Simulation summary

cubic Mo (molybdenum) [Im-3m], (100) cleavage with S replacing Mo atoms at the fracture plane, 2.52 S per nm² or 1 per 4 primitive cells of the plane, neutral cell, cut between atomic planes 1.58 Å apart
functional: r2SCAN
remark: r2SCAN probably overstates the clean faces' magnetism
rigid decohesion energy at an opening of 0.25 Å: 0.427 J m-2
rigid decohesion energy at an opening of 0.45 Å: 1.091 J m-2
rigid decohesion energy at an opening of 0.57 Å: 1.535 J m-2
rigid decohesion energy at an opening of 0.65 Å: 1.833 J m-2
rigid decohesion energy at an opening of 0.9 Å: 2.719 J m-2
rigid decohesion energy at an opening of 1.4 Å: 4.127 J m-2